At the hybrid DFT (HSE06) level, a Cd3SSeTe(11-20) slab (P3m1, trigonal) (thickness t = 8.8 Å) shows an ionization potential of 6.13 eV.
At the vdW-DF-cx level, the (001) surface of diamond cubic Si (Fd-3m) (8.2 Å film, hydrogen-capped) shows an ionization potential of 5.20 eV.